Computed values

crystal; space group; method; result
Mo-Pd-Ag compound MoPd4Ag; Pmmm; DFT-r2SCAN; average volume per atom 15.2 Å3/atom
cesium rubidium indium chloride CsRbIn2Cl4; P2/m; r²SCAN+rVV10; "CB effective mass me* at 5° from the a* direction 0.65 mₑ; conduction-band effective mass normal to that direction 0.49 mₑ"
platinum germanide Pt2Ge3; P63/mmc; DFT-r2SCAN; formation energy from the elements -0.35 eV/atom
Ca-Ag-In compound Ca2Ag4In3; Cmce; DFT-r2SCAN; "volume-normalised absorption cross-section of a small spherical particle in water over 400–700 nm 25 μm²/μm³; volume-normalised absorption cross-section of a small spherical particle in water over 700–1350 nm 3.1 μm²/μm³"
Sc5P4S; I4/m; DFT-r2SCAN; elastic stiffness C16 16.8 GPa
Ti2Co3Ni3; Pmmm; DFT-r2SCAN; "product of resistivity and electron mean free path along the least favourable axis 23.4 ×10⁻¹⁶ Ω m²; transport spin polarisation -14 %"
La-Ir-Au-Ga compound La2IrAu3Ga4; P-4m2; DFT-r2SCAN; Fermi-level DOS including spin-orbit effects 0.49 per eV per atom
sodium indium plutonium fluoride Na2InPuF8; Pmmm; DFT-r2SCAN; "electron effective mass along [100] 5.4 mₑ; me* along b 9.5 mₑ"
Gd-Ni-Hg compound GdNi2Hg; Pmma; DFT-r2SCAN; "Gd 5d electron count per atom (filled states) 2.5; band center ε_5d − EF of occupied Gd states -2.59 eV; Gd 4f electron count per atom (filled states) 7.1; band center ε_4f − EF of occupied Gd states -5.26 eV; Ni 3d electron count per atom (filled states) 8.9; band center ε_3d − EF of occupied Ni states -1.83 eV"
bismuth iron fluoride Bi2FeF8; C2/m; r²SCAN+U+rVV10; "nearest-neighbour Fe–F distance 2.07 Å; nearest-neighbour Bi–F distance 2.24 Å"
Ta-Co-Ni compound TaCoNi2; I4/mmm; DFT-r2SCAN; average volume per atom 12.1 Å3/atom
Co-Ru-Ga compound CoRu2Ga3; P4/mmm; DFT-r2SCAN; "Co 3d PDOS at EF (states/eV/Co atom) 0.64; Ru 4d PDOS at EF (states/eV/Ru atom) 1.29; Ga 4s PDOS at EF (states/eV/Ga atom) 0.008; Ga 4p PDOS at EF (states/eV/Ga atom) 0.11"
Ni2Ge3O8; C2/m; r²SCAN+U shifted to the HSE06 gap; "direct-transition absorption onset at α = 1 × 10⁴ cm⁻¹ 4.58 eV; computed absorption edge offset above Eg 0.40 eV; direct-transition absorption onset at α = 10 × 10⁴ cm⁻¹ 5.41 eV; direct-transition absorption coefficient α(589 nm) 0.00 per μm; limiting efficiency of a 0.5-micrometre-thick solar cell based on the direct absorption spectrum 0.0 %"
La-Pt-In compound LaPt2In2; I4/mmm; DFT-r2SCAN; "ε″ (interband, 0.5 eV) 71; ε″ (interband, 0.75 eV) 41; ε″ (interband, 1 eV) 20; ε″ (interband, 1.25 eV) 16; ε″ (interband, 1.5 eV) 10; ε″ (interband, 2 eV) 8.4"
radium tin iodide Ra5SnI5; C2/m; r²SCAN+rVV10; Fermi-level DOS including spin-orbit effects 0.37 per eV per atom
V-Mo-Pd compound VMoPd4; Pmmm; DFT-r2SCAN; "elastic stiffness C44 124 GPa; elastic stiffness C55 54.9 GPa; elastic stiffness C66 130 GPa"